| Crystal | Case | Functional | Remark | Result |
|---|---|---|---|---|
| SiBCN glass (H atomic fraction 8%, model stoichiometry Si28B24N54C8H10) | reaction B-N + HF → B-F + H-N of one molecule with one B-N bond, at one 1.45 Å bond picked for a low transition state and for a low product, with the attacked B bonded to 3 N, and the leaving N to 1 H and 2 B at angles of 104° and 118° to the bond, with the molecule beside it, before it reacts | r²SCAN+rVV10 | the glass is a bond-switching model | partial charge of the attacked boron from Bader analysis 2.29 e; Bader charge on the leaving N atom -1.99 e; Bader charge of the molecule-derived F -0.80 e; Bader charge on the transferred H atom 0.73 e |
| borosilicate glass with an atomic ratio B:Si = 4:15 (modeled as Si30B8O72) | reaction B-O + H2O → B-OH + H-O of one molecule with one B-O bond, at one 1.37 Å bond picked as typical, with the attacked B bonded to 3 O, and the leaving O to 1 B and 1 Si at an angle of 130° to the bond, with the molecule beside it, before it reacts | r²SCAN+rVV10 | the glass is a bond-switching model; other bonds change too | partial charge of the attacked boron from Bader analysis 2.43 e; Bader charge on the leaving O atom -1.62 e; Bader charge of the molecule-derived O -1.30 e; Bader charge on the transferred H atom 0.64 e |